First-principles data

Task: estimate the transition-state theory on r²SCAN+rVV10 (no better than guessing on published processes) result for the initial uptake of bis(ethylcyclopentadienyl)ruthenium after the inhibitor trimethoxy(propyl)silane (100 Pa; a layer with a one-molecule gap in each cell wherever it stays) on bare Ru(0001) versus hydroxylated monoclinic ZrO<sub>2</sub>(-111), with 4.5 bridging OH per nm² (precursor at 10 Pa) (remark: this method missed its lab check on sticking probabilities; first steps on ideal surfaces, not a film's selectivity; this approach missed its lab check on selectivity; uptake on ZrO2 may be too low).
Answer: lg of the substrate-to-substrate uptake rate ratio, Ru(0001) divided by ZrO<sub>2</sub>, T = 150 °C 27.7, lg of the substrate-to-substrate uptake rate ratio, Ru(0001) divided by ZrO<sub>2</sub>, T = 250 °C 23.5 and lg of the substrate-to-substrate uptake rate ratio, Ru(0001) divided by ZrO<sub>2</sub>, T = 350 °C 20.6